Computed values

crystal  symmetry  system  functional  remark  result
NiTeO<sub>4</sub>  No. 14  T = 300 K  r2SCAN+U  -  a-axis lattice thermal conductivity of a single 100 nm grain 9.2 W/m-K; grain-interior phonon thermal conductivity parallel to b at 100 nm grain size 11 W/m-K; lattice thermal conductivity κ<sub>L</sub> of an individual 100 nm crystallite along the c axis 14 W/m-K
Zn<sub>2</sub>BaSi<sub>2</sub>O<sub>7</sub>  No. 63  free holes  r2SCAN+SOC  -  Seebeck coefficient at 600 K and a carrier concentration of 1e+18 cm⁻³ 720 μV K⁻¹; Seebeck coefficient at 600 K and a carrier concentration of 1e+19 cm⁻³ 522 μV K⁻¹; Seebeck coefficient at 600 K and a carrier concentration of 1e+20 cm⁻³ 325 μV K⁻¹; Seebeck coefficient at 600 K and a carrier concentration of 1e+21 cm⁻³ 137 μV K⁻¹
FeOF  Pnma  at 600 K  r2SCAN+U  -  phonon frequency below which 50% of the heat is carried 80 cm⁻¹; phonon frequency below which 90% of the heat is carried 345 cm⁻¹
Sr6Fe(CN2)2N3  P21212  -  r2SCAN and PBEsol+U  -  maximum longitudinal piezoelectric stress coefficient 0.41 C/m2; maximum d<sub>33</sub> over all directions 8.0 pC/N; maximum shear piezoelectric charge constant 18.9 pC/N; absolute value of the hydrostatic piezoelectric charge coefficient 0.0 pC/N; maximum longitudinal piezoelectric voltage coefficient g<sub>33</sub>* 57.1 mV m/N; maximum thickness-mode electromechanical coupling coefficient k_t² 1.2 %
Na<sub>3</sub>B<sub>7</sub>O<sub>12</sub>  No. 2  -  DFT (r2SCAN)  -  wavenumber of the highest-lying longitudinal polar phonon 1526 cm⁻¹
AuIn5Se8  P-42m  -  r2SCAN+rVV10  has imaginary modes; without LO-TO splitting  highest phonon wavenumber at q = 0 (without LO–TO splitting) 233 cm⁻¹
AgMg2AlS4  I-42m  -  DFT (r2SCAN)  -  powder SHG coefficient 1.30 pm/V; maximum SHG coefficient d for parallel pump and harmonic polarizations 1.78 pm/V; Miller coefficient 0.032 pm/V
LiB<sub>6</sub>C  No. 38  conduction-band electrons  HSE06+SOC  -  highest power factor normalised by the relaxation time at 300 K 2.5 ×10¹⁰ W/(m K² s); highest power factor normalised by the relaxation time at 600 K 7.0 ×10¹⁰ W/(m K² s); highest power factor normalised by the relaxation time at 900 K 12 ×10¹⁰ W/(m K² s)
strontium arsenide SrAs  No. 189  -  r2SCAN+rVV10  without LO-TO splitting  highest phonon wavenumber at q = 0 (without LO–TO splitting) 240 cm⁻¹
AlPS4  I222  holes  HSE06+SOC  -  Seebeck coefficient at 900 K and a carrier concentration of 1e+18 cm⁻³ 763 μV K⁻¹; Seebeck coefficient at 900 K and a carrier concentration of 1e+19 cm⁻³ 565 μV K⁻¹; Seebeck coefficient at 900 K and a carrier concentration of 1e+20 cm⁻³ 367 μV K⁻¹; Seebeck coefficient at 900 K and a carrier concentration of 1e+21 cm⁻³ 172 μV K⁻¹
lithium copper pyrophosphate (Li<sub>2</sub>CuP<sub>2</sub>O<sub>7</sub>)  No. 15  -  DFT (r2SCAN)  -  constant-volume specific heat (Cv, 298 K) 0.766 J/g·K
chalcopyrite SnMgSb<sub>2</sub>  -  conduction-band electrons  HSE06+SOC  -  highest power factor normalised by the relaxation time at 300 K 13 ×10¹⁰ W/(m K² s); highest power factor normalised by the relaxation time at 600 K 39 ×10¹⁰ W/(m K² s); highest power factor normalised by the relaxation time at 900 K 63 ×10¹⁰ W/(m K² s)